Computed values

crystal & space group & system & method & remark & result \\
\hline
the reaction HCHO* → CH2* + O* on Ru(0001) precovered with 11.8 O per nm² & - & 1.02 nm² cell & RPBE//rev-vdW-DF2 & the barrier may be too high, as the path starts above the reactants' lowest state; the layer rearranges into a higher form than its reference, and a lower one may exist; the reactant is unbound in this method, so this means little & activation energy (E$_{a}$) relative to the adsorbed reactant state 1.40 eV \\
amorphous HfO$_{2}$ bearing 6.7 fluorine atoms per square nanometer & - & O atom (bonded to H and C; donating an H bond to F) of intact adsorbed HCOOH, adsorbate coverage of 0.84 per nm² & PBEsol ΔSCF on r2SCAN+rVV10 geometries & not checked against measurements; one small patch, and a learned potential made the glass; the surface is metastable, as it has a lower form; at best metastable, as a reacted form is lower; a bond of the surface opens; less sure, as electrons probably drifted into a level that the hole pulls down & change in oxygen 1s binding energy from that of oxygen bonded to hydrogen and carbon in HCOOH vapor -0.89 eV \\
gaseous NbCl5(NMe3) & - & name: pentachloro(trimethylamine)niobium & binary-encounter-Bethe (BEB) theory on G0W0 levels//ωB97X-D3(BJ) & not checked against measurements & total electron-impact ionization cross section at 12 eV 0.788 Å²; total electron-impact ionization cross section at 15 eV 4.80 Å²; total electron-impact ionization cross section at 20 eV 12.8 Å²; total electron-impact ionization cross section at 30 eV 23.6 Å²; total electron-impact ionization cross section at 50 eV 32.1 Å²; total electron-impact ionization cross section at 70 eV 33.5 Å² \\
Sb_Si at a Si dangling-bond site backed by three Si atoms near the Si(001)/Si$_{2}$N$_{2}$O interface & - & 1.0 Å from interface 2 on the Si side & HSE06 hybrid DFT & one site in one model & net spin moment of the cell at charge 0 0.00 μB; length of the shortest bond formed by the Sb atom, with Si, charge state 0 2.582 Å; Q(Sb) from IAO analysis, charge state 0 0.08 e \\
HfZrO4 & Pc & Rh on Hf's site, polar orthorhombic phase, Hf and Zr in alternate (001) planes, charge 0, spin 1/2, about C1 symmetry, nucleus: O with 1 Rh at 1.94 Å and 2 Zr at 2.06 to 2.21 Å, 1.94 Å from the atom with the most spin & HSE06 hybrid DFT & - & ¹⁷O principal hyperfine coupling constant (smallest in magnitude) -2.26 MHz; intermediate-magnitude principal value of the ¹⁷O hyperfine tensor 3.44 MHz; largest-magnitude principal value of the ¹⁷O hyperfine tensor -40.9 MHz; core-polarisation term of the isotropic ¹⁷O HFCC 8.42 MHz \\
non-crystalline In–Ga–Zn oxide with [In]:[Ga]:[Zn] = 3:1:1 & - & H on metal at an O vacancy holding one H (charge +1) & LAK on r2SCAN geometries & such values missed their lab check, which had only other elements; a learned potential made the glass; some sites include a lasting rearrangement of the glass & magnitude of the ²H NQCC C_Q, 24-site average 0.054 MHz; min abs(C_Q) for ²H over 24 sites 0.016 MHz; largest absolute ²H quadrupole coupling constant C_Q among 24 sites 0.092 MHz; ²H NQCC (C_Q) magnitude scatter (1σ, N = 24 sites) 0.018 MHz; average absolute quadrupolar coupling constant C_Q of H-2, 7 sites bonded to 2 In 0.052 MHz; size of the quadrupole coupling C_Q of ²H, mean over the 7 sites where it's bonded to 1 In and 1 Ga 0.061 MHz \\
gallium zinc oxide (amorphous, 2 Ga per 1 Zn) & - & O atom (neighbours Ga at 1.90 Å (which has 4 O), Ga at 1.91 Å (4 O), Ga at 1.93 Å (4 O); 2.78 Å from the defect) at an O vacancy (charge 0; the missing O was bonded to 2 Ga and 1 Zn; nearest metals Ga at 1.7 Å, Zn at 1.7 Å, Ga at 2.4 Å, Ga at 3.2 Å and Ga at 3.5 Å), broadened by 1 eV, energy scale aligned to the experimental peak of ZnO & r2SCAN with a full core hole & not checked against measurements; a learned potential made the glass & O K-edge peak absorption cross section (single peak) 1.38 Mb \\
GaP & F-43m & As on Ga's site at the Ga core of the 90° Shockley partial, Burgers vector 1/6⟨112⟩, line along ⟨110⟩, glide plane (111), core structure: glide set, with the double-period reconstruction, one defect per 15.4 Å of line & r2SCAN meta-GGA & not checked against measurements; includes the potential of a charged line, which depends on the cell & Fermi level above the bulk VBM at which the defect at the core changes between charge states +2 and +1 0.88 eV; Fermi level above the bulk VBM at which the defect at the core changes between charge states +1 and 0 1.16 eV \\
vapor-phase ligand metathesis of HfF$_{4}$ with BBr$_{3}$ giving HfBrF$_{3}$ and BBr$_{2}$F & - & - & transition-state theory with Eckart tunneling on ωB97M-V//ωB97X-D3(BJ) & not checked against measurements; part of the path wasn't followed, so the barrier may be higher; overstated, as the saddle lies below the reactants & log₁₀ of the rate coefficient in cm³ molecule⁻¹ s⁻¹ at 100 °C in the high-pressure limit -12.7; log₁₀ of the rate coefficient in cm³ molecule⁻¹ s⁻¹ at 200 °C in the high-pressure limit -13.0; log₁₀ of the rate coefficient in cm³ molecule⁻¹ s⁻¹ at 300 °C in the high-pressure limit -13.2; log₁₀ of the rate coefficient in cm³ molecule⁻¹ s⁻¹ at 400 °C in the high-pressure limit -13.3 \\
amorphous In-Ga-Zn oxide (In:Ga:Zn = 1:1:2) & - & O atom (bonded to 1 Ga and 3 Zn; 3.74 Å from the defect) at interstitial H (charge -1; as a hydroxyl; nearest metals Zn at 2.4 Å, Zn at 2.4 Å, Zn at 2.5 Å, Zn at 2.8 Å and In at 2.9 Å) & r2SCAN meta-GGA & not checked against measurements; a learned potential made the glass; it may ionize in a larger cell; metals trap two of the electrons, and in HSE06 such forms are almost never as stable as charge +1; includes a lasting rearrangement of the glass; without the cell's charged background, about 0.2 eV higher per unit of positive charge; with the core hole its sign may differ & ΔE$_{B}$(O 1s, initial state) with respect to the pristine-film O average 0.56 eV; O 1s binding energy shift without final-state effects, relative to the same atom in the absence of the defect 0.01 eV \\
reaction Ir(C2H4)2(Cp)* → Ir(cyclo[CCHCHCHCH])(C2H4)2* + H* on Ir(111) & - & - & harmonic transition-state theory on r2SCAN+rVV10//rev-vdW-DF2 & the same calculation in rev-vdW-DF2 missed its lab check on barriers; the barrier may be too low, as DFT didn't follow the whole path; no saddle, as the path falls straight to the products & decadic logarithm of the forward rate coefficient in s⁻¹ at 200 °C 11.8; decadic logarithm of the forward rate coefficient in s⁻¹ at 300 °C 12.1; decadic logarithm of the forward rate coefficient in s⁻¹ at 400 °C 12.2 \\
AlN(10-10) with 1 ML NH$_{2}$ atop surface Al and 1 ML H atop surface N (one per site) & - & band of the antisymmetric N-H stretch of hydrogen-bonded NH2 bonded to Al (2 modes per cell) at the reacting site after the step N-H* + N-Hf(NH2)3* → (N)2Hf(NH2)2* + NH3 (earlier: HfCl4 binds at N-H and loses Cl as HCl, then NH3 replaces the grafted group's Cl with NH2, releasing HCl (three times)), supercell cross-section 0.9 nm² & DFT (PBEsol) & not checked against measurements; the product may have lower forms & infrared intensity per cell for polarization perpendicular to the surface 0.0 km/mol \\
attack of H$_{3}$PO$_{4}$ on Sn(CH$_{3}$)$_{2}$(OH)-OSn(OH)$_{2}$CH$_{3}$ (a cluster representing a tin-oxo resist) that breaks the Sn–O bond in water & - & 3 added explicit waters, c(etchant) = 1 mol/L, via initial addition of the new group to the metal & LC-ωPBE-D3(BJ)/SMD//B3LYP-D4 & this method missed its lab check; no saddle was found, so a constrained structure stands in for it; includes the metal's uptake of water; the metal may hold too few waters; forms with a further bridge, which can be much lower, were left out & Gibbs free energy change ΔG on going from the separated reactants to the second TS (Sn–O scission) at 25 °C -18.6 kJ/mol \\
TiN(100) clean surface & - & reaction CoCp(CO)2 → Co(C5H5)(CO)* + CO* (dissociative adsorption), periodic surface cell, 1.16 nm² & r2SCAN+rVV10 & not checked against measurements; its electronic state is in doubt & adsorption energy of the reactant before it reacts (negative values mean binding) -1.37 eV \\
α-quartz SiO$_{2}$(10-10) with 7.6 vicinal silanols per nm² & - & band of the bend of OH bonded to Si (one mode per cell) at the reacting site before the step O-H* + SiMe3(NMe2) → O-SiMe3* + HNMe2, supercell cross-section 1.3 nm² & HSE06-D3(BJ) & such values missed their lab check in r2SCAN+rVV10 & harm. freq. 1009 cm-1 \\
metal-ferroelectric-metal stack of (111)-oriented Pca2_1 Hf$_{0.5}$Zr$_{0.5}$O$_{2}$ and Ir(111) electrodes at zero bias & - & 6 cation planes thick, ordered alloy, fcc Ir strained to fit the film, abrupt single-domain model, polarization counted from cubic fluorite, with 1/2 O added for each outermost cation at its top interface, at the top electrode & RPBE on r2SCAN+rVV10 geometries & the same calculation in r2SCAN+rVV10 missed its lab check; includes any change in the interface's bonding & ferroelectric modulation of the electron barrier height (polarisation away from minus towards the electrode) 0.24 eV \\
reaction H2* + I* → HI* + H* on Al-terminated Al3Ta(110) precovered with 6.5 I per nm² & - & cell cross-section 1.4 nm^2 & rev-vdW-DF2 & this method missed its lab check on clean surfaces' barriers; the layer rearranges into a higher form than its reference, and a lower one may exist; an adsorbed state may be short-lived; the layer has a lower arrangement that the search missed; only an estimate, as no saddle converged & activation barrier from reactants adsorbed at infinite separation 1.16 eV \\
the transition state of the gas-phase protolysis In(CH3)2F + HF → In(CH3)F2 + CH4 & - & singlet path & ωB97X-D3(BJ) & - & H···C separation in the nascent bond 1.44 Å; Mayer's bond order for the nascent hydrogen-carbon bond 0.43 \\
gas-phase dissociative electron attachment e⁻ + Cu(nacnac)(N2) → Cu(N2) + nacnac⁻ & - & nacnac: N,N'-dimethyl-2,4-pentanediiminato & PBE0-D3(BJ)//ωB97X-D3(BJ) & not checked against measurements; a ligand is only loosely held, with no true bond & thermodynamic threshold energy at 0 K 2.36 eV \\
Si–Br bond cleavage by F⁻ in SiH(SiH$_{3}$)$_{2}$–Br (a cluster model of halogen-etched silicon) in aqueous solution & - & 3 additional explicit water molecules, 1 M etchant, associative mechanism & ωB97M-V/C-PCM//B3LYP-D4 & this method missed its lab check; no saddle was found, so a constrained structure stands in for it & Gibbs free energy change ΔG on going from the separated reactants to the second TS (Si–Br scission) at 25 °C -55.9 kJ/mol \\
amorphous Si$_{3}$N$_{4}$ at surface coverages of 4.3 nm⁻² for NH$_{2}$ and 4.3 nm⁻² for NH & - & band of the antisymmetric N-H stretch of weakly hydrogen-bonded NH2 bonded to Si (mixed with the symmetric N-H stretch of hydrogen-bonded NH2 bonded to Si; one mode per cell) at the reacting site before the step N-H* + SiMe3(NMe2) → N-SiMe3* + HNMe2, supercell cross-section 1.2 nm² & rev-vdW-DF2 & not checked against measurements; one small patch, and a learned potential made the glass & infrared intensity per cell for polarization perpendicular to the surface 2.5 km/mol \\
ZnO(0001) (wurtzite, hydroxylated, 5.6 bridging OH/nm²) & - & C atom (in C4H10Al; bonded to 3 H and C; 1.5 Å above the adsorbate-free surface's top heavy atom) of reacted AlEt3 (split into C4H10Al (on O) and C2H5 (on Zn)), adsorbate coverage of 0.92 per nm² & r2SCAN ΔSCF on r2SCAN+rVV10 geometries & its lab check passed, but had no case like this; the slab has an unscreened polarization field; the slab's own field lowers the top's lines by roughly 0.2 eV against the substrate's; other products may be lower & C 1s BE (vs. E$_{vac}$ of the adsorbate-free surface, one-point calibration to experiment) 288.13 eV \\
zinc blende BP & - & substitutional Ti on the B site, charge state +1, Ti relaxed off-center & HSE06 (partly with r2SCAN force constants) + T-matrix & not checked against measurements; from a small supercell, whose images affect the defect strongly & lowest phonon scattering resonance frequency (sharp or broad) from phase-shift analysis 4.7 THz \\
Si$_{0.5}$Ge$_{0.5}$(100) passivated with OH on the Si end and H on the Ge end of every dimer, switching sides from one dimer to the next in the row & - & C atom (in C4H10Al; bonded to 2 H, C and Al; one of 2 alike) of reacted AlEt3 (split into C4H11AlO (with OH from the slab, with no bond to the surface) and C2H5 (on Si)), adsorbate coverage of 0.82 per nm² & r2SCAN ΔSCF on r2SCAN+rVV10 geometries & not checked against measurements; one random arrangement of the alloy; other products may be lower & C 1s core-level shift vs. C bonded to 2 H, C and Al in gas-phase Al(C2H5)3 -0.80 eV; initial-state part of the C 1s binding-energy shift relative to C bonded to 2 H, C and Al in gaseous AlEt3 0.31 eV; ΔBE_FS of C 1s relative to C bonded to 2 H, C and Al in gaseous TEAl -1.11 eV \\
H-covered Ge(110) surface, apart from the reacting sites & - & reaction SiF4(g) → SiF3* + F* (dissociative adsorption) at two bonded surface atoms (bare Ge and bare Ge), periodic surface cell, 1.36 nm² & r2SCAN+rVV10 & not checked against measurements & adsorption energy of the reactant before it reacts (negative values mean binding) -0.24 eV; E(product) − E(separated reactants) -0.57 eV \\
wurtzite GaN & P63mc & Li on Ga's site next to Sc on Ga's site, charge -1, spin 1/2, about C1 symmetry, nucleus: Ga with 4 N at 1.93 to 1.95 Å, 1.94 Å from the atom with the most spin, the lower in isotropic coupling's size of 2 such & PBEsol on HSE06 geometries & the isotropic part lacks core polarization & isotropic hyperfine parameter a(⁶⁹Ga) -71.7 MHz; axial hyperfine coupling constant b of ⁶⁹Ga (with A∥ = a + 2b) -1.33 MHz \\
Al_Hf at the 180° domain wall on (010) in polar orthorhombic Hf$_{0.5}$Zr$_{0.5}$O$_{2}$ (space group Pca2_1) & - & tetragonal pattern kept, polar layers in register, cations ordered in planes alternating along c, -2% biaxial strain across the polar axis, charge -1, defect at (0, 0, 0) of the non-polar parent cell, one defect per 53 Å² of wall & r2SCAN on r2SCAN+rVV10 geometries & not checked against measurements; uncorrected for its images' field, which can attract the wall & energy difference between the two domains (absolute value) 0.019 eV \\
bare Ag(111) & - & ordered monolayer of the alcohol C8H18O (R-OH → RO* + ½ H2, R = octyl), 3.97 molecules per nm², 2 per cell & rev-vdW-DF2 & this kind of calculation missed its lab check; such tilts were far too large & mean θ$_{tilt}$ (tail axis to surface normal) 45 degrees \\
vapor-phase ligand metathesis of SiH(OCH$_{3}$)$_{3}$ with AlH$_{3}$ giving SiH$_{2}$(OCH$_{3}$)$_{2}$ and AlH$_{2}$(CH$_{3}$O) & - & - & PBE0-D3(BJ)//ωB97X-D3(BJ) & not checked against measurements; the saddle lies below the separated products & activation enthalpy at 298 K relative to the separated reactants on the singlet surface -46.8 kJ/mol \\
the gas-phase oxidative addition Ir(Me-amd)(CO)2 + CH4 → IrH(Me-amd)(CH3)(CO)2 & - & Me-amd: N,N'-dimethylacetamidinate & PW6B95-D3(BJ)//ωB97X-D3(BJ) & the same calculation in ωB97M-V missed its lab check on transition metals' reaction enthalpies & Δ$_{r}$H(298 K) 56.1 kJ/mol \\
monoclinic HfO$_{2}$(010) sandwiched between TiN(001) electrodes with an excess of 7.5 O atoms/nm² & - & O atom (bonded to 1 H at 1.01 Å, 1 Ti at 2.05 Å and 2 Hf at 2.33 to 2.34 Å; bonded to the added H; 2.2 Å into the monoclinic HfO2(010) from the electrode's outer plane) at H on O's site (2.0 Å into the monoclinic HfO2(010) from the electrode's outer plane) in a stack & PBEsol ΔSCF on r2SCAN geometries & atoms' shifts narrowly missed their lab check; one small model of the interface; includes a wider rearrangement of the stack; atoms move off their sites & defect-induced shift in the O 1s binding energy of the same atom 1.34 eV; initial-state contribution to the O 1s core-level shift relative to the same atom without the defect 0.61 eV; final-state component of the O 1s CLS vs. the same atom in the defect-free cell 0.73 eV \\
tetragonal rutile SnO$_{2}$ & - & substitutional Zn on the Sn site adjacent to substitutional F on the O site, charge 0, spin 1/2, about Cs symmetry, nucleus: Sn with 6 O at 1.99 to 2.16 Å, 2.16 Å from the atom with the most spin & PBEsol on HSE06 geometries & the isotropic part lacks core polarization & isotropic ¹¹⁹Sn hyperfine coupling constant A$_{iso}$ 162 MHz; A$_{dip}$(¹¹⁹Sn) (A∥ = A$_{iso}$ + 2A_dip) 4.41 MHz \\